First-principles data

When the gallium-calcium pair (GaAl–CaAl) in wurtzite aluminum nitride (charge 0, spin 1/2, about C1 symmetry, nucleus: N with 3 Al at 1.88 to 1.90 Å and 1 Ga at 1.91 Å, 2.85 Å from the atom with the most spin) is calculated with r2SCAN on HSE06 geometries, the e²Qq/h (¹⁴N) is 1.32 MHz and the Voronoi spin population of the atom is 0.069 electrons.
When an iron-for-boron substitution (FeB) in zinc-blende boron nitride (charge -1, spin 2, about D2d symmetry, nucleus: N with 4 B at 1.54 to 1.57 Å, 3.98 Å from the atom with the most spin, mean of 4 alike) is calculated with r2SCAN on HSE06 geometries, the e²Qq/h (¹⁴N) is -0.46 MHz and the Voronoi spin population of the atom is 0.010 electrons.
When the manganese-beryllium pair (MnGa–BeGa) in wurtzite gallium nitride (space group #186) (charge +1, spin 1, about Cs symmetry, nucleus: N with 1 Mn at 1.83 Å and 3 Ga at 2.02 to 2.04 Å, 1.83 Å from the atom with the most spin, mean of 2 alike) is calculated with r2SCAN on HSE06 geometries, the e²Qq/h (¹⁴N) is 0.96 MHz and the Voronoi spin population of the atom is -0.016 electrons.
We ran PBEsol on HSE06 geometries on interstitial rhodium (Rhᵢ) in beta-silicon nitride (charge +2, spin 1/2, about Ci symmetry, nucleus: N with 3 Si at 1.78 to 1.80 Å and 1 Rh at 2.29 Å, 2.29 Å from the atom with the most spin, mean of 2 alike, the lower in isotropic coupling's size of 2 such) (remark: the sign means little, as η is near 1) and found that its e²Qq/h (¹⁴N) is -0.67 MHz.